Calculated properties

[r2SCAN] CW2 (space group No. 162), silver impurity atoms dissolved, rich limits set by the pure elements or spontaneous vacancies, ignoring other compounds (remark: this method missed its lab check): activation energy for W-vacancy-mediated diffusion at equilibrium under W-rich conditions, referenced to the most stable site = 4.29 eV, equilibrium activation energy Q for diffusion via W vacancies in the C-rich limit, measured from its lowest-energy site = 4.25 eV